the gas-phase ligand exchange Ti(CH3)Br3 + Al(CH3)3 → Ti(CH3)2Br2 + Al(CH3)2Br
functional: ωB97X-D3(BJ)
length of the newly formed Ti–C bond in the first product: 2.02 Å
MBO(Ti–C) for the new bond in the first product: 1.19
Hirshfeld stockholder charge on the first product's titanium atom: 0.43 e
length of the new aluminum–bromine bond in the second reaction product: 2.27 Å
Mayer bond index for the Al-Br bond formed in the second product: 1.12
Hirshfeld charge of the aluminum atom in the second product: 0.55 e

transition state of the gas-phase protolysis Ti(N(CH3)2)3Cp + HCOOH → Ti(N(CH3)2)3(HCOO) + CpH, along the singlet reaction coordinate
functional: ωB97X-D3(BJ)
breaking Ti–C bond length: 2.54 Å
Mayer bond order (MBO) of the Ti–C bond being broken: 0.71
breaking H–O bond length: 1.25 Å
Mayer bond order (MBO) of the H–O bond being broken: 0.44
interatomic distance R(Ti-O) of the incipient bond: 2.12 Å
Ti–O Mayer bond order (forming bond): 0.39

the gas-phase ligand exchange TiCpCl3 + Al(CH3)3 → Ti(CH3)Cl3 + Al(CH3)2Cp
functional: ωB97X-D3(BJ)
length of the newly formed Ti–C bond in the first product: 2.01 Å
MBO(Ti–C) for the new bond in the first product: 1.20
Hirshfeld stockholder charge on the first product's titanium atom: 0.45 e
length of the new aluminum–carbon bond in the second reaction product: 2.26 Å
Mayer bond index for the Al-C bond formed in the second product: 1.88
Hirshfeld charge of the aluminum atom in the second product: 0.50 e

pre-reactive complex in the gas-phase reaction of Ti(CH₃)Cl₃ with HN(CH₃)₂ forming Ti(N(CH₃)₂)Cl₃ and CH₄, calculated as a singlet
functional: ωB97X-D3(BJ)
r(Ti–C) of the scissile bond: 2.05 Å
titanium-carbon bond order from Mayer analysis for the bond that the reaction breaks: 1.16
r(H–N) of the scissile bond: 1.02 Å
hydrogen-nitrogen bond order from Mayer analysis for the bond that the reaction breaks: 0.94
separation of the titanium and nitrogen atoms between which the reaction forms a bond: 2.30 Å
MBO of the Ti–N bond that forms in the reaction: 0.40

transition state of the gas-phase ligand exchange Ti(N(CH3)2)3Cp + AlCl3 → Ti(N(CH3)2)3Cl + AlCpCl2, along the singlet reaction coordinate
functional: ωB97X-D3(BJ)
breaking Ti–C bond length: 2.50 Å
Mayer bond order (MBO) of the Ti–C bond being broken: 0.51
breaking Al–Cl bond length: 2.21 Å
Mayer bond order (MBO) of the Al–Cl bond being broken: 0.86
interatomic distance R(Ti-Cl) of the incipient bond: 2.99 Å
Ti–Cl Mayer bond order (forming bond): 0.29